DFT results

Within r2SCAN+rVV10, Cs2Rb3AgCl6 [C2/m] is found to have a mean electron mass of 0.48 m_e.
ZrTa2Mn3 [P4/mmm] was studied in r²SCAN, where its interband ε2 (3 eV) equals 27 and its interband ε2 (5 eV) equals 13.
LaScAu4Zn2 [R-3m] was studied in r²SCAN, where its nearest neighbours (Au–Zn) equals 2.72 Å, its nearest neighbours (Sc–Au) equals 2.77 Å and its nearest neighbours (La–Au) equals 3.12 Å.
Within r²SCAN, silver copper sulfide [Pnma] is found to have an electron density of states mass of 1.4 m_e, an effective density of conduction states at 300 K of 4.4e+19 per cm³, a distance to the next conduction band of 0.67 eV, a hole mass of 0.66 m_e, a hole density of states mass of 1.1 m_e and an effective density of valence states at 300 K of 2.7e+19 per cm³.
SrGa3Al [I4mm] was studied in r²SCAN, where its mean Bader charge (Sr) equals 1.37 e, its mean Bader charge (Ga) equals -0.77 e and its mean Bader charge (Al) equals 0.96 e.
CaHfTiIr2 [I-4m2] was studied in r²SCAN, where its field gradient Vzz (Ca) equals 1.56 ×10²¹ V/m², its field gradient's asymmetry (Ca) equals 0.00, its quadrupole coupling size (Ca) equals 1.53 MHz, its highest NQR line (Ca) equals 0.329 MHz, its field gradient Vzz (Hf) equals 17.1 ×10²¹ V/m² and its field gradient's asymmetry (Hf) equals 0.00.
Within r2SCAN+rVV10, FrCuO [Cmcm] is found to have a field gradient Vzz (Fr) of -26.3 ×10²¹ V/m², a field gradient's asymmetry (Fr) of 0.02, a field gradient Vzz (Cu) of -9.23 ×10²¹ V/m², a field gradient's asymmetry (Cu) of 0.09, a quadrupole coupling size (Cu) of 49.1 MHz and a highest NQR line (Cu) of 24.6 MHz.
Within r2SCAN+U, Ni3AlO6 [P-3m1] is found to have a mean Bader basin volume (Ni) of 7.4 Å³, a mean Bader basin volume (Al) of 3.8 Å³ and a mean Bader basin volume (O) of 12.2 Å³.